DFT results

DFT-HSE06 gives the (110) surface of VFeGa (I4mm) (6.0 Å film) a density of states N(E) averaged over approximately EF ± 0.2 eV of 0.623 states/eV per atom.

r2SCAN+D3(BJ)-ATM predicts that the (110) surface of Nb₅IrRh₄ (P4/mmm) (t_film = 8.0 Å) has a density of states N(E) averaged over approximately EF ± 0.2 eV of 0.969 states/eV per atom.

r2SCAN+rVV10 predicts that the (110) surface of NiCu₂Al₃ (P4/mmm) (t_film = 10.4 Å) (remark: doubtful) has a density of states N(E) averaged over approximately EF ± 0.2 eV of 0.268 states/eV per atom.

HISS gives the (001) surface of Zr₄Ag (I4/mmm) (t_film = 10.6 Å) a density of states N(E) averaged over approximately EF ± 0.2 eV of 0.846 states/eV per atom.

DFT-HSE06 gives the (0001) surface of Ni₃In (P6₃/mmc) (t_film = 6.2 Å) a density of states N(E) averaged over approximately EF ± 0.2 eV of 0.236 states/eV per atom and a largest single-site spin moment (m_max) of 0.821 Bohr magnetons.

DFT-r2SCAN gives the (100) surface of tetragonal Heusler FeRh₂Sn (t_film = 8.2 Å) a density of states N(E) averaged over approximately EF ± 0.2 eV of 0.727 states/eV per atom and a largest single-site spin moment (m_max) of 3.517 Bohr magnetons.

OFR2 predicts that CaZn2Sn2 (I4/mmm) has a density of states N(E) averaged over approximately EF ± 0.2 eV of 0.213 states/eV per atom.

MVS gives the (100) surface of NbRh2Zn (I4/mmm) (4.0 Å film) a density of states N(E) averaged over approximately EF ± 0.2 eV of 1.047 states/eV per atom.